According to DFT (r2SCAN), the boron-germanium pair (B_{Si}–Ge_{Si}) in alpha-quartz SiO2 (net spin 2 μB at charge +1 and 1 μB at charge 0, in a metastable form at charge 0) (remark: one charge would lose its carrier to a band; from an extrapolated curve; such barriers missed their lab check, and real ones can be far lower) has a classical capture barrier from the configuration-coordinate curves (hole capture at charge 0) of 0.24 eV and a Marcus capture barrier (hole capture at charge 0) of 0.25 eV.